Calculated properties

| Formula | Symmetry | System | Functional | V/N [Å³ per atom] |
|---|---|---|---|---|
| WNi3 | P63/mmc | - | HISS | 11.4 |
| Ga2Al2P3Sb | C2 | - | DFT-LDA | 21.7 |
| Ba2MgTe2F2 | P-4m2 | - | PBEsol+D3 | 27.3 |
| ScLa2Y | I-4m2 | - | HSE06 hybrid DFT | 33.8 |
| Ga4InN5 | Immm | - | SevenNet-0 (machine-learned potential) | 10.6 |
| NaSrScF6 | P312 | - | DFT-LDA | 14.6 |
| AlRhF6 | R-3 | under uniaxial strain of -1.5% in the [1-100] direction | MACE-MPA-0+D3(BJ) (machine-learned potential) | 11.4 |
| GaAlSb2 | R3m | P = 4 GPa | DFT (PBEsol) | 27.0 |